Simulation summary

Within PBE, zirconium(IV) oxide (ZrO2) [I4_1/amd] (on the lattice of TiO2) is found to have a minimum optical phonon frequency ω_min at the Γ point (imaginary modes negative) of -197.2 cm^-1. Within PBE, Si [Ia-3] (-1% biaxial strain in the (001) plane) is found to have a minimum optical phonon frequency ω_min at the Γ point (imaginary modes negative) of 150.6 cm^-1. Within MACE-MPA-0 (machine-learned potential), AgCuIn2 [Pmm2] is found to have a minimum optical phonon frequency ω_min at the Γ point (imaginary modes negative) of 37.05 cm^-1. TlGaSTe [Fmmm] was studied in SevenNet-0 (machine-learned potential), where its minimum optical phonon frequency ω_min at the Γ point (imaginary modes negative) equals -99.36 cm^-1. Within PET-OMat-S (machine-learned potential), ordered W0.375Mo0.625N [Pmm2] (Pmm2 order with 56% unlike pairs) is found to have a minimum optical phonon frequency ω_min at the Γ point (imaginary modes negative) of 83.75 cm^-1. Within PBE, a two-dimensional structure of tantalum(IV) selenide (TaSe2) (on the lattice of TaS2) is found to have a minimum optical phonon frequency ω_min at the Γ point (imaginary modes negative) of 133.8 cm^-1. Within LDA, FeCo2Ni [P4/mmm] is found to have a minimum optical phonon frequency ω_min at the Γ point (imaginary modes negative) of 203.9 cm^-1. LaAu2Si2 [I4/mmm] (on the lattice of LaCu2Si2) was studied in PBE, where its minimum optical phonon frequency ω_min at the Γ point (imaginary modes negative) equals 86.37 cm^-1. Cu3HgC [Pm-3m] (+1.2% biaxial strain in the (001) plane) was studied in PBE, where its minimum optical phonon frequency ω_min at the Γ point (imaginary modes negative) equals 80.57 cm^-1. ZrVN2 [P4/mmm] was studied in PET-OMat-S (machine-learned potential), where its minimum optical phonon frequency ω_min at the Γ point (imaginary modes negative) equals 143.6 cm^-1. Al2NP [R3m] was studied in PBE+D3(BJ), where its minimum optical phonon frequency ω_min at the Γ point (imaginary modes negative) equals 149.9 cm^-1. Within PBEsol, a sheet of PtSe2 (on the lattice of PtS2) is found to have a minimum optical phonon frequency ω_min at the Γ point (imaginary modes negative) of 179.1 cm^-1. Within SevenNet-l3i5 (machine-learned potential), PdNiCuAg [Cm] is found to have a minimum optical phonon frequency ω_min at the Γ point (imaginary modes negative) of 91.10 cm^-1. tricadmium diphosphide (Cd3P2) [P-3m1] was studied in PBEsol, where its minimum optical phonon frequency ω_min at the Γ point (imaginary modes negative) equals 70.13 cm^-1. Within PBE, Hg2ZnS2Se [P3m1] (-3% uniaxial strain along [1-100]) is found to have a minimum optical phonon frequency ω_min at the Γ point (imaginary modes negative) of 22.02 cm^-1. Within LDA, C40 chromium disilicide [P6_222] (at 4.5 GPa) is found to have a minimum optical phonon frequency ω_min at the Γ point (imaginary modes negative) of 211.2 cm^-1. Within PBEsol, Sm-type elemental lithium (+2% uniaxial strain along [0001]) is found to have a minimum optical phonon frequency ω_min at the Γ point (imaginary modes negative) of 84.89 cm^-1. SrAl2ZrO6 [I-42m] was studied in SevenNet-l3i5 (machine-learned potential), where its minimum optical phonon frequency ω_min at the Γ point (imaginary modes negative) equals -198.8 cm^-1. Within optB86b-vdW, sodium acid fluoride (NaHF2) [R-3m] (-3.6% uniaxial strain along [0001]) is found to have a minimum optical phonon frequency ω_min at the Γ point (imaginary modes negative) of 162.8 cm^-1. Hf2TiVO8 [Pm] was studied in PET-OMat-S (machine-learned potential), where its minimum optical phonon frequency ω_min at the Γ point (imaginary modes negative) equals 21.77 cm^-1. Within PBE, BCT-zinc monoxide (+2% uniaxial strain along [001]) is found to have a minimum optical phonon frequency ω_min at the Γ point (imaginary modes negative) of 50.92 cm^-1. HgMg5Se2Te4 [P3m1] was studied in PET-OMat-S (machine-learned potential), where its minimum optical phonon frequency ω_min at the Γ point (imaginary modes negative) equals 18.47 cm^-1. Within PBEsol, KH2PO3S [Cm] (+3% biaxial strain in the (100) plane, other dimensions held) is found to have a minimum optical phonon frequency ω_min at the Γ point (imaginary modes negative) of 64.94 cm^-1, a mean clamped-ion dielectric constant of 2.696 and a n∞ (orientational average) of 1.642. Within MACE-MPA-0 (machine-learned potential), Zr2Ti2CN3 [R-3m] is found to have a minimum optical phonon frequency ω_min at the Γ point (imaginary modes negative) of 118.2 cm^-1.